Calculated properties

DFT (r2SCAN) predicts that an O atom (bonded to 2 In and 2 Zn; 3.41 Å from the defect) at an O vacancy holding one H (charge +1; as H on metal; the missing O was bonded to 2 In and 2 Ga; nearest metals Ga at 1.9 Å, In at 2.2 Å, Ga at 2.6 Å, In at 2.8 Å and In at 3.5 Å) in amorphous InGaZnO4 (cooled at 270 K/ps) (remark: not checked against measurements; a learned potential made the glass; without the cell's charged background, about 0.2 eV higher per unit of positive charge; with the core hole its sign may differ) has an initial-state O 1s binding-energy shift (relative to its element's mean in the defect-free film) of 0.58 eV and an initial-state O 1s binding-energy shift (relative to the same atom without the defect) of -0.03 eV.